Calculated properties

With PBE0, we obtain for potassium azide in Pnnm, no. 58 a magnetization M of 0.00 μ_B/atom.
With r2SCAN+U, we obtain for KV$_{3}$O$_{6}$ in C2/c, no. 15 an atomic volume of 14.2 A^3/atom.
With GGA-PBE, we obtain for Y5Al3 in P63/mcm a density of 3.98 g cm⁻³, a decomposition energy ΔE$_{d}$ (compound minus competing phases) of 47 meV/atom, a crystal binding energy relative to isolated atoms of 4.21 eV per atom and a N(E$_{F}$) of 1.54 per eV per atom.
Calculations on cristobalite-type boron orthophosphate in I$\bar{4}$, no. 82 with HSE06 yield a heat of formation of -2.42 eV per atom.